When titanium tritelluride (TiTe3) [P21/m, no. 11] is calculated with LDA, the volume is 26.0 Å³ per atom.
We ran PET-OMat-S (machine-learned potential) on EuTi2Ir2 [I4/mmm, no. 139] and found that its lowest optical phonon at the zone centre (negative if imaginary) is 86.53 cm⁻¹.
When Zn6S2TeSe3 [P1, no. 1] (under uniaxial strain of +1.5% in the [001] direction, other dimensions fixed) is calculated with DD-RSH-CAM, the calculated band gap is 2.87 eV.
We ran LDA on Al2At3 [I41/amd, no. 141] (using the Tl2At3 cell parameters) (remark: without LO-TO splitting) and found that its highest zone-center phonon is 119 cm⁻¹.